Calculated properties

Within DFT-r2SCAN, CoCuAuNi2 (space group P4mm) (-1.6% biaxial strain in the (001) plane) is found to have an electronic DOS in a window of about ±0.2 eV centered on the Fermi energy of 0.878 states/eV per atom, a spin polarisation near the Fermi level of -63.02 %, a largest local magnetic moment (spin contribution) of 2.085 Bohr magnetons, a strain energy Es of 1.822 meV/atom and a mean in-plane stress (negative in compression) of -1.441 GPa.

RbCuMnTe2 (space group I-4m2) (+1.2% uniaxial strain along [001]) was studied in DFT-r2SCAN, where its largest local magnetic moment (spin contribution) equals 4.314 Bohr magnetons, its strain energy Es equals 0.326 meV/atom and its tension-positive uniaxial stress equals 0.369 GPa.

Within r²SCAN+SOC, HgZn2SeTe2 (space group C222) (remark: doubtful: it includes the strain energy of another functional's geometry) is found to have an E_form of -0.36 eV atom⁻¹.

BaYCu2Ga2 (space group P-3m1) (+1.2% uniaxial strain along [1-100]) was studied in DFT-r2SCAN, where its a-axis lattice constant equals 4.527 angstrom, its cell length c equals 7.823 angstrom, its ρ equals 5.946 g/cm³, its average nearest-neighbor distance ⟨dNN⟩ equals 2.808 angstrom, its shortest bond length from Ba to its first coordination sphere equals 3.579 angstrom and its first-shell Ba bond distance (max.) equals 3.912 angstrom.

Sc2InO (space group R-3m) was studied in DFT-PBEsol, where its elastic stiffness c13 equals 60.79 GPa, its elastic stiffness c33 equals 209.0 GPa, its elastic stiffness c44 equals 71.44 GPa, its ν (Hill average) equals 0.231, its longitudinal wave velocity of the polycrystalline aggregate equals 6.027 km s⁻¹ and its isotropic aggregate VS equals 3.564 km s⁻¹.

MnCoNi4 (space group Pmmm) was studied in DFT-r2SCAN, where its electronic DOS in a window of about ±0.2 eV centered on the Fermi energy equals 0.838 states/eV per atom, its spin polarisation near the Fermi level equals -63.29 % and its largest local magnetic moment (spin contribution) equals 3.607 Bohr magnetons.

BaSc2Te4O12 (space group P-1) (-1.2% uniaxial strain along [100]) was studied in DFT-PBEsol, where its median optical transition energy E_med equals 6.778 eV, its strain energy Es equals 0.511 meV/atom and its tension-positive uniaxial stress equals -0.802 GPa.

D0a TaNi3 was studied in PET-OMat-S (machine-learned potential), where its Voigt–Reuss–Hill shear modulus equals 88.45 GPa, its aggregate Young's modulus Y (VRH) equals 234.3 GPa, its ν (Hill average) equals 0.325, its longitudinal wave velocity of the polycrystalline aggregate equals 5.313 km s⁻¹, its isotropic aggregate VS equals 2.707 km s⁻¹ and its Debye temperature ΘD from the average sound velocity equals 391.5 K.

Within DFT-PBEsol, HT-TiPtGe is found to have a wavenumber of the lowest-lying optical phonon at the Brillouin zone centre (negative if imaginary) of 60.25 cm-1.

monoclinic tungstia (space group P2_1/c) (+1.5% shear strain between [010] and [001]) was studied in evGW@r²SCAN, where its calculated VBM–CBM gap equals 3.21 eV. In the lab, unstrained WO3 (P21/c) shows a band gap of 2.7 eV (indirect).

Within DFT-PBEsol, Mn2NiZnC (space group P4/mmm) (spins up-up-down) is found to have a magnetization M of 0.28 μB/atom.

Within DSH, carbon dioxide (CO2) (space group P4_2/mnm) (at 6 GPa) is found to have a calculated VBM–CBM gap of 11.37 eV.

Within DFT (LDA), Ca3CoO (space group Pm-3m) (spins parallel) is found to have a magnetization M of 0.14 μB/atom.

LuTaSe4 (space group P2/c) (at 0.5 GPa) was studied in HSE12s, where its calculated direct band gap equals 1.204 eV.

Within r²SCAN+rVV10, lead zirconate titanate 50/50 (Pb2ZrTiO6) (space group Pmm2) (+0.75% biaxial strain in the (001) plane) (remark: doubtful) is found to have a me* of 1.12 m_0.

ZrTi2S3Se3 (space group Cm) was studied in r²SCAN+D3(BJ), where its volume equals 21.8 A^3/atom.

Cs2LiCoF6 (space group P-3m1) was studied in LDA+U, where its magnetization M equals 0.40 μB/atom.

LuAgS2 (space group I4_1md) (at 3 GPa) was studied in DFT-PBEsol, where its hole effective mass mh* harmonically averaged over directions equals 0.484 m_0.

Within PET-OMat-S+D3(BJ) (machine-learned potential), C20H18F2N2O4 (space group P-1) (at 1 GPa) (remark: doubtful) is found to have a wavenumber of the lowest-lying optical phonon at the Brillouin zone centre (negative if imaginary) of 47.00 cm-1.

MgCoNi3O8 (space group R-3m) (+3% biaxial strain in the (11-20) plane) was studied in PET-OMAD-S (machine-learned potential), where its strain energy Es equals 11.74 meV/atom and its mean in-plane stress (negative in compression) equals 5.950 GPa.

Within r²SCAN-L, Pt2Cu3Al5 (space group P4/mmm) (+1.2% uniaxial strain along [110]) is found to have an electronic DOS in a window of about ±0.2 eV centered on the Fermi energy of 0.271 states/eV per atom.

Ag2Te3 (space group Fdd2) was studied in DFT-r2SCAN (remark: doubtful: the gap is so narrow that the bands may be crossed or inverted), where its calculated VBM–CBM gap equals 0.10 eV.

LaPd2Al2 (space group P4/nmm) (+1.5% biaxial strain in the (001) plane, other dimensions held) was studied in DFT-PBEsol, where its wavenumber of the lowest-lying optical phonon at the Brillouin zone centre (negative if imaginary) equals 48.11 cm-1.

Within DFT-PBEsol, hcp Pt (space group P63/mmc) is found to have a ρ of 21.40 g/cm³, an average nearest-neighbor distance ⟨dNN⟩ of 2.725 angstrom, an a-axis lattice constant of 2.725 angstrom, a cell length c of 4.709 angstrom and a minimum Pt–neighbor distance d_min of 2.725 angstrom. Experimentally, Pt (cubic, Fm-3m) has a density of 21450 kg/m³, or 21.45 g/cm³ (293 K).